formula & symmetry & case & theory & remark & r²SCAN barrier height E$_b$ for dissociative chemisorption of gaseous H$_2$ [eV] & energy of the H$_2$ dissociation transition state with the r2SCAN functional [eV] \\
\hline
Lu$_2$TlB$_3$ & P$\bar{3}$m1 & (0001) surface & r²SCAN & on the Lu side of (0001), nearest to Lu & 0.2 & 0.20 \\